## tetragonal U2Si (I4/mcm)
r2SCAN results
ΔHf: -0.14 eV/atom

## KFe2AuTe4 (P2)
r2SCAN+rVV10 results
ΔHf: -0.29 eV/atom

## tetragonal CoGdSrO4 (I4mm)
r2SCAN+U results
ΔHf: -2.70 eV/atom

## 2H-PbI2 (P-3m1)
vdW-DF-cx results
ΔHf: -0.61 eV/atom
experimental value: formation enthalpy = -175.48 kJ/mol (298 K)

## tetragonal Be3AgS4 (P-4m2)
r2SCAN+rVV10 results
ΔHf: -0.87 eV/atom

## tetragonal SnBaLi2S4 (I-42m)
r2SCAN results
ΔHf: -1.46 eV/atom

## cubic MgCaCs2F6 (Fm-3m)
r2SCAN+rVV10 results
ΔHf: -3.69 eV/atom

## orthorhombic Fe4LiSe4 (Cmm2)
r2SCAN results
ΔHf: -0.46 eV/atom